We ran mBEEF on V_S^{×} (site 3 of 3) in Ga4In4S3Se5 (P3m1) (48 atoms per supercell, pure elements as reference) (remark: doubtful: it includes the strain energy of another functional's geometry) and found that its formation energy is 2.90 eV.
When V_Cu^{×} (site 2 of 5) in SrZrCu10 intermetallic (Pmmm) (24 atoms per supercell, pure elements as reference) is calculated with BEEF-vdW (remark: doubtful: it includes the strain energy of another functional's geometry), the formation energy is 0.85 eV.
We ran DFT-r2SCAN on V_Pd^{×} in CsPdTe (cesium palladium telluride) (C2/m) (36 atoms per supercell, pure elements as reference) and found that its formation energy is 0.53 eV.
We ran rev-vdW-DF2 on V_Sb^{×} (3-fold site) in BiSbSTe2 (P1) (30 atoms per supercell, pure elements as reference) and found that its formation energy is 1.68 eV.